Calculated properties

| formula | symmetry | system | functional | strain energy per atom [meV atom⁻¹] | uniaxial tensile stress (negative in compression) [GPa] |
|---|---|---|---|---|---|
| Al1 Cs1 S2 | C2/c | uniaxial [010] strain of +1.6% | DFT-PBEsol | 0.432 | 0.285 |